Simulation summary

| compound | space group | system | method | remark | E_surf [J/m^2] |
|---|---|---|---|---|---|
| (110)-oriented tetragonal Ta4Nb4Mo surface | I4/mmm, no. 139 | 13.8 Å thin film | HSE12 | doubtful: it includes the strain energy of another functional's geometry | 2.46 |
| Y2PbTe4 | C2/m | (001) surface, 13.6 Å film | DFT (PBEsol) | - | 0.63 |
| V4Fe4Ir5 | I4/m | (100) surface, 4.7 Å film | r2SCAN meta-GGA | doubtful | 2.46 |
| (101)-oriented tetragonal ZrAuGe2 surface | P4/nmm, no. 129 | 14.4 Å thin film | r2SCAN meta-GGA | doubtful: it includes the strain energy of another functional's geometry | 1.28 |
| LiO | Pnma | (110) surface, 7.9 Å film | r²SCAN+rVV10 | - | 1.10 |
| (10-10)-oriented hexagonal Y6MnSn2 surface | P-62m, no. 189 | 20.9 Å thin film | r2SCAN meta-GGA | doubtful | 1.09 |
| (001)-oriented orthorhombic MgRhIn2 surface | Cmcm, no. 63 | 8.4 Å thin film | HSE06 hybrid DFT | doubtful: it includes the strain energy of another functional's geometry | 1.01 |
| (010)-oriented monoclinic CdSbO2Cl surface | P21/m, no. 11 | 12.0 Å thin film | vdW-DF3-opt1 | doubtful: it includes the strain energy of another functional's geometry | 0.62 |
| (100)-oriented tetragonal YbCu2Si2 surface | I4/mmm, no. 139 | 5.9 Å thin film | HSE06 hybrid DFT | doubtful: it includes the strain energy of another functional's geometry | 1.43 |
| Si3CSn2 | Cm | (010) surface, 5.8 Å film | DFT (PBEsol) | - | 1.08 |
| (110)-oriented tetragonal Sc2NiIn surface | P4/mmm, no. 123 | 11.2 Å thin film | r2SCAN meta-GGA | - | 1.22 |
| (110)-oriented tetragonal ordered Mg0.5Zn0.5Hf2 surface | P4/mmm, no. 123 | 8.9 Å thin film | vdW-DF-cx | doubtful: it includes the strain energy of another functional's geometry | 2.11 |